Relaxed structures from a DFT study of the reaction O-Ti(NMe2)3* + H2O → O-Ti(NMe2)2(OH)* + HNMe2 (co-reactant's ligand exchange; following O-H* + Ti(NMe2)4 → O-Ti(NMe2)3* + HNMe2; the grafted Ti is bonded to one O of the surface) on hydroxylated anatase TiO2(001), with 4.7 terminal OH per nm²

They can include metastable forms and reference structures, such as a clean host or a free molecule. Learned potentials proposed many of the starting structures, and made any amorphous part.

A slab (C4H24N2O79Ti37), relaxed in r2SCAN+rVV10 with the first 63 atoms held:
146
Lattice="11.3252 0 0 0 11.3252 0 0 0 30" pbc="T T F"
H 8.209 0.358 6
H 1.219 0.565 6.51
H 5.074 3.08 6.616
O 7.602 0.597 6.709
H 11.316 2.146 6.725
O 0.296 0.587 6.818
O 3.492 0.589 6.821
H 3.692 1.567 6.768
H 7.426 2.144 6.76
O 11.254 3.138 6.788
O 4.137 3.077 6.883
O 7.269 3.125 6.881
O 0.017 5.879 7.621
O 3.733 5.895 7.627
O 7.56 5.909 7.598
O 11.28 9.149 7.622
O 3.805 9.166 7.598
O 7.571 9.197 7.658
Ti 11.31 4.165 8.206
Ti 3.755 10.856 8.22
Ti 7.536 10.867 8.233
Ti 3.772 4.221 8.28
Ti 7.527 4.213 8.252
Ti 11.322 10.812 8.269
Ti -0.001 7.499 8.414
Ti 3.772 7.538 8.405
Ti 7.549 7.511 8.417
O 9.453 11.131 8.65
O 5.666 11.151 8.643
O 1.91 3.917 8.657
O 9.411 4.004 8.693
O 5.644 4.198 8.778
O 5.663 7.532 8.775
O 9.434 7.519 8.785
O 1.884 7.566 8.78
O 1.871 10.9 8.752
O 3.765 3.738 10.233
O 7.541 3.722 10.218
O 11.323 3.737 10.187
O 7.551 11.246 10.197
O 11.315 11.25 10.237
O 3.781 11.277 10.204
O 3.774 7.502 10.328
O 7.546 7.479 10.333
O 11.324 7.494 10.337
Ti 1.874 3.714 10.639
Ti 9.431 3.734 10.633
Ti 5.655 11.305 10.639
Ti 9.438 11.298 10.65
Ti 5.659 3.75 10.664
Ti 1.887 7.501 10.727
Ti 5.658 7.518 10.728
Ti 9.437 7.51 10.728
Ti 1.89 11.271 10.658
O 1.876 1.839 11.058
O 5.665 1.846 11.06
O 9.434 1.844 11.06
O 1.883 5.615 11.093
O 5.657 5.632 11.125
O 9.435 5.617 11.103
O 1.894 9.389 11.119
O 5.66 9.404 11.093
O 9.427 9.398 11.096
O 5.649 11.3 12.629
O 9.437 11.281 12.604
O 1.882 3.728 12.672
O 5.65 3.729 12.691
O 9.435 3.721 12.682
O 1.87 7.512 12.666
O 5.668 7.522 12.695
O 9.428 7.504 12.7
O 1.898 11.293 12.66
Ti 1.885 9.416 13.041
Ti 5.661 9.42 13.033
Ti 9.434 9.403 13.032
Ti 5.657 1.849 13.108
Ti 9.435 1.829 13.073
Ti 1.894 1.865 13.104
Ti 1.868 5.617 13.092
Ti 5.66 5.6 13.118
Ti 9.425 5.576 13.129
O 3.772 9.408 13.436
O 7.548 9.442 13.429
O 11.323 9.413 13.435
O 0.008 1.827 13.507
O 7.551 1.844 13.515
O 3.763 5.628 13.522
O 3.769 1.837 13.558
O 7.537 5.609 13.567
O 11.311 5.6 13.559
O 9.451 1.384 14.955
O 1.886 6.072 14.992
O 1.888 9.355 14.995
O 5.661 9.434 14.981
O 9.435 9.453 14.982
O 5.683 1.61 15.051
O 1.862 1.714 15.094
O 5.618 5.839 15.094
O 9.434 5.771 15.116
Ti 3.773 9.428 15.355
Ti 7.548 9.429 15.352
Ti 11.321 9.402 15.357
Ti 3.784 1.442 15.544
Ti 7.57 1.396 15.481
Ti 11.321 1.39 15.464
Ti 0.001 6.081 15.529
Ti 3.752 6.125 15.466
Ti 7.543 6.052 15.551
O 7.565 7.76 16.099
O 0.057 11.05 16.135
O 3.748 11.06 16.134
O 3.838 7.787 16.18
O 11.26 7.772 16.159
O 7.53 11.047 16.174
O 7.864 2.552 16.805
O 10.913 2.561 16.83
H 7.649 3.523 16.899
O 0.31 5.026 16.934
O 3.43 5.001 16.888
O 3.862 2.458 16.98
H 9.957 2.594 17.028
H 3.807 3.451 17.02
H 0.072 4.055 16.972
O 7.397 5.075 17.036
H 2.486 4.984 17.137
H 5.018 7.403 17.847
O 5.636 7.094 18.523
H 8.501 7.534 18.495
Ti 6.637 5.606 18.729
H 5.78 2.176 19.049
H 9.953 6.713 19.087
H 7.327 2.994 19.291
H 3.674 3.467 19.449
C 8.948 7.055 19.372
N 5.632 4.23 19.5
C 6.291 2.945 19.641
H 3.809 5.206 19.799
N 8.129 5.946 19.826
C 4.264 4.231 19.969
H 9.05 7.821 20.151
H 6.307 2.625 20.692
H 9.654 4.887 20.818
H 4.225 4.009 21.044
C 8.65 5.295 21.002
H 7.997 4.479 21.31
H 8.732 6 21.84
